At the transition-state theory on r²SCAN+rVV10 level, MoCl5 adsorbed on a full inhibitor layer of acetic acid (bound by AcOH + OH* → C2H3O2* + H2O; 4.1 per nm²), less one molecule per cell, on non-crystalline TiO₂ with 4.1 surface OH groups per square nanometer (at a gas pressure of 10 Pa, in a 1.46 nm² simulation cell) (remark: not checked against measurements; one patch of a glass that a learned potential made; with estimated vibrations) shows a log10 of the equilibrium fractional coverage by the intact molecule, ignoring reactions (400 °C) of -6.0.
According to optB88-vdW//rev-vdW-DF2, atomic C adsorbed on Si-terminated IrSi(011) (axes b < a < c) (remark: the same calculation in rev-vdW-DF2 missed its lab check) has a formation energy (against CH4(g) and H2(g)) of 2.98 eV.
According to r2SCAN, an In atom (neighbours O at 2.03, 2.15, 2.15 and 2.31 Å; H at 1.81 Å; nearest metal Zn at 3.16 Å; 1.81 Å from the defect) at an O vacancy holding two H (charge 0; as two H on metals; the missing O was bonded to 2 In and 2 Zn; nearest metals In at 2.0 Å, Zn at 2.2 Å, In at 2.3 Å, Zn at 2.5 Å and Zn at 3.5 Å) in low-density non-crystalline InGaZnO₄ (mass density 5.53 g/cm³) (remark: not checked against measurements; a learned potential made the glass; with the core hole its sign may differ) has an initial-state In 1s binding-energy shift (relative to its element's mean in the defect-free film) of 0.36 eV and an initial-state In 1s binding-energy shift (relative to the same atom without the defect) of 0.35 eV.
According to r2SCAN, the C_Si–Crᵢ pair in Si (charge-state-specific ground-state geometry) has a lowest principal value of the elastic dipole (positive if it expands the crystal) (charge 0) of -12.5 eV, a middle principal value of the elastic dipole (positive if it expands the crystal) (charge 0) of -10.1 eV and a highest principal value of the elastic dipole (positive if it expands the crystal) (charge 0) of 6.9 eV.
At the a collision-limit estimate on r²SCAN-D4//PBE0-D3(BJ) level, the gas-phase reaction SnH3(NHtBu) → SnH3 + NHtBu (remark: not checked against measurements) shows a log10 of an upper bound on the high-pressure rate constant in s⁻¹ (200 °C) of -9.7, a log10 of an upper bound on the high-pressure rate constant in s⁻¹ (300 °C) of -4.7 and a log10 of an upper bound on the high-pressure rate constant in s⁻¹ (400 °C) of -1.3.
According to rev-vdW-DF2, Mo(CO)3 adsorbed on Mo(321) has a net Bader charge on the adsorbate of -3.09 e, a work function change on adsorption (one adsorbate per 1.11 nm²) of 0.29 eV and a highest harmonic wavenumber of the adsorbate of 1276 cm-1.
According to r²SCAN+rVV10//rev-vdW-DF2, the reaction O2* → 2 O* on Ru/Si-terminated CsCl-type RuSi(110) precovered with 13.4 O per nm² (surface cell area 0.97 nm²) (remark: the same calculation in rev-vdW-DF2 missed its lab check on clean surfaces' barriers; the layer has a lower arrangement that the search missed; the surface itself rearranges; the layer rearranges into a higher form than its reference, and a lower one may exist; may include a further rebuilding of the surface; the path may rise further; any barrier to entering the layer is left out; only an estimate, as no saddle converged; the top lies below the separated reactants or products) has an energy of the transition state relative to the gas-phase reactant of -2.36 eV.
At the r²SCAN-D4//rev-vdW-DF2 level, the transfer of InBr₃ from the crystal to the gas phase (layered form in space group C2/m, primitive cell containing 2 formula units) (remark: the same calculation in rev-vdW-DF2 missed its lab check on differences between like compounds; the volume may be wrong, to judge by measurements) shows a static sublimation energy (no vibrations) of 141.2 kJ/mol, a sublimation enthalpy at 298 K of 136.4 kJ/mol and a D4 dispersion part of the static sublimation energy of 33.2 kJ/mol.